Simulation summary

We ran HSE06 on r²SCAN geometries on an O atom (bonded to 3 In and 1 Zn; 3.42 Å from the defect) at an O vacancy (charge 0; the missing O was bonded to 4 In; nearest metals In at 1.8 Å, In at 2.1 Å, In at 2.2 Å, In at 2.8 Å and In at 3.5 Å) in amorphous 4:1:1 indium-gallium-zinc oxide (remark: such values missed their lab check; a learned potential made the glass; includes a lasting rearrangement of the glass) and found that its ¹⁷O quadrupole coupling constant (C_Q) is 1.95 MHz.
When an O atom (bonded to 2 Ga and 1 Zn at 1.82 to 1.97 Å) (the higher in coupling of 2 such) in a-Ga-Zn-O (cation ratio Ga:Zn = 2:1) (defect-free, quenched sample 8) is calculated with r²SCAN with semicore states (remark: such values missed their lab check; a learned potential made the glass), the ¹⁷O quadrupole coupling constant (C_Q) is 5.96 MHz.
When an O atom (bonded to 1 In, 1 Ga and 1 Zn at 1.84 to 2.12 Å) in amorphous 2:1:3 indium-gallium-zinc oxide (defect-free, quenched sample 7) is calculated with r²SCAN with semicore states (remark: such values missed their lab check; a learned potential made the glass), the ¹⁷O quadrupole coupling constant (C_Q) is 4.84 MHz.
We ran LAK on r²SCAN geometries on an O atom (bonded to 2 Ga and 1 Zn at 1.83 to 2.07 Å) in a-Ga-Zn-O (cation ratio Ga:Zn = 1:1) (defect-free, quenched sample 6) (remark: such values missed their lab check; a learned potential made the glass) and found that its ¹⁷O quadrupole coupling constant (C_Q) is 4.70 MHz.
When an O atom (bonded to 1 Ga and 2 Zn at 1.82 to 1.89 Å) (the lower in coupling of 2 such) in amorphous 1:1:2 indium-gallium-zinc oxide (defect-free, quenched sample 7) is calculated with r²SCAN with semicore states (remark: such values missed their lab check; a learned potential made the glass), the ¹⁷O quadrupole coupling constant (C_Q) is 3.88 MHz.
When an O atom (bonded to 1 In and 2 Ga; 2.96 Å from the defect) at an O vacancy (charge 0; the missing O was bonded to 3 Ga; nearest metals Ga at 1.4 Å, Ga at 1.7 Å, Ga at 2.8 Å, Ga at 3.1 Å and Ga at 3.3 Å) in a-In-Ga-O (cation ratio In:Ga = 1:5) is calculated with DFT (r2SCAN) (remark: such values missed their lab check; a learned potential made the glass; includes a lasting rearrangement of the glass), the ¹⁷O quadrupole coupling constant (C_Q) is 6.62 MHz and the ηQ is 0.84.
We ran HSE06 on r²SCAN geometries on an O atom (bonded to 2 In and 1 Ga; 2.84 Å from the defect) at an O vacancy (charge 0; the missing O was bonded to 2 In and 1 Ga; nearest metals In at 1.4 Å, Ga at 1.8 Å, In at 2.9 Å, In at 3.3 Å and Zn at 3.5 Å) in amorphous 3:1:1 indium-gallium-zinc oxide (remark: such values missed their lab check; a learned potential made the glass; includes a lasting rearrangement of the glass) and found that its ¹⁷O quadrupole coupling constant (C_Q) is 6.21 MHz.
When an O atom (bonded to 3 In; to 4 In without the defect; 2.53 Å from the defect) at an O vacancy with one H 2.6 Å away (charge -1; as H on metal; the missing O was bonded to 4 In; the metals nearest to the vacant site are In at 1.8 Å, In at 2.1 Å, In at 2.3 Å, In at 3.0 Å and In at 3.9 Å) in am-In2O3 is calculated with LAK on r²SCAN geometries (remark: such values missed their lab check; a learned potential made the glass; it may ionize in a larger cell; metals trap two of the electrons, and in HSE06 such forms are almost never as stable as charge +1), the ¹⁷O quadrupole coupling constant (C_Q) is -4.48 MHz.
When an O atom (bonded to 1 Ga and 3 Zn; 3.16 Å from the defect) at an O vacancy holding one H (charge +1; as H on metal; the missing O was bonded to 4 Zn; nearest metals Zn at 1.8 Å, Zn at 2.1 Å, Zn at 2.7 Å, Zn at 2.8 Å and Ga at 3.5 Å) in amorphous In-Ga-Zn oxide (In:Ga:Zn = 1:3:6) is calculated with HSE06 on r²SCAN geometries (remark: such values missed their lab check; a learned potential made the glass), the ¹⁷O quadrupole coupling constant (C_Q) is 0.98 MHz.
We ran DFT (r2SCAN) on an O atom (bonded to 2 In and 1 Ga; 3.45 Å from the defect) at an O vacancy (charge +2; the missing O was bonded to 3 Ga; nearest metals Ga at 2.2 Å, Ga at 2.2 Å, Ga at 2.8 Å, Ga at 2.9 Å and Ga at 3.5 Å) in a-In-Ga-O (cation ratio In:Ga = 1:1) (remark: such values missed their lab check; a learned potential made the glass) and found that its ¹⁷O quadrupole coupling constant (C_Q) is 6.16 MHz and its ηQ is 0.18.
When an O atom (bonded to 3 Ga; 3.91 Å from the defect) at interstitial H (charge -1; as a hydroxyl; nearest metals Ga at 2.4 Å, In at 2.7 Å, Ga at 2.8 Å, Ga at 3.1 Å and Ga at 3.2 Å) in a-In-Ga-O (cation ratio In:Ga = 1:2) is calculated with HSE06 on r²SCAN geometries (remark: such values missed their lab check; a learned potential made the glass; metals trap two of the electrons, and in HSE06 such forms are almost never as stable as charge +1; includes a lasting rearrangement of the glass), the ¹⁷O quadrupole coupling constant (C_Q) is 6.73 MHz.
We ran LAK on r²SCAN geometries on an O atom (bonded to 1 In and 2 Ga; 3.44 Å from the defect) at an O vacancy holding one H (charge -1; as H on metal; the missing O was bonded to 2 In and 1 Ga; nearest metals Ga at 1.6 Å, In at 1.9 Å, In at 2.4 Å, In at 3.1 Å and Ga at 3.1 Å) in amorphous In-Ga oxide (In:Ga = 2:1) (remark: such values missed their lab check; a learned potential made the glass; metals trap two of the electrons, and in HSE06 such forms are almost never as stable as charge +1) and found that its ¹⁷O quadrupole coupling constant (C_Q) is 4.28 MHz.
We ran DFT (r2SCAN) on an O atom (bonded to 2 In and 2 Ga; 2.44 Å from the defect) at an O vacancy holding one H (charge +1; as H on metal; the missing O was bonded to 2 In and 2 Ga; nearest metals Ga at 1.9 Å, Ga at 2.4 Å, In at 2.4 Å, In at 2.8 Å and In at 3.4 Å) in amorphous In-Ga-Zn oxide (In:Ga:Zn = 2:3:1) (remark: such values missed their lab check; a learned potential made the glass) and found that its ¹⁷O quadrupole coupling constant (C_Q) is 3.29 MHz and its ηQ is 0.70.
When an O atom (bonded to 1 Ga and 2 Zn; 3.75 Å from the defect) at interstitial H (charge +1; as a hydroxyl; nearest metals Zn at 2.4 Å, Zn at 2.5 Å, Zn at 2.5 Å, Zn at 2.6 Å and Zn at 2.6 Å) in a-Ga-Zn-O (cation ratio Ga:Zn = 1:5) is calculated with HSE06 on r²SCAN geometries (remark: such values missed their lab check; a learned potential made the glass), the ¹⁷O quadrupole coupling constant (C_Q) is 4.55 MHz.
When an O atom (bonded to 3 In; 3.00 Å from the defect) at an O vacancy with one H 3.7 Å away (charge -1; as H on metal; the missing O was bonded to 2 In and 1 Ga; the metals nearest to the vacant site are In at 2.0 Å, In at 2.0 Å, In at 3.4 Å, In at 3.4 Å and In at 3.5 Å) in a-In-Ga-O (cation ratio In:Ga = 3:1) is calculated with LAK on r²SCAN geometries (remark: such values missed their lab check; a learned potential made the glass; metals trap two of the electrons, and in HSE06 such forms are almost never as stable as charge +1), the ¹⁷O quadrupole coupling constant (C_Q) is 3.69 MHz.
When an O atom (bonded to 2 Ga and 1 Zn; 2.92 Å from the defect) at an O vacancy (charge +2; the missing O was bonded to 4 Zn; nearest metals Zn at 2.3 Å, Zn at 2.4 Å, Zn at 2.4 Å, Zn at 3.3 Å and Zn at 3.4 Å) in am-InGaZnO4 is calculated with HSE06 on r²SCAN geometries (remark: such values missed their lab check; a learned potential made the glass), the ¹⁷O quadrupole coupling constant (C_Q) is 5.19 MHz.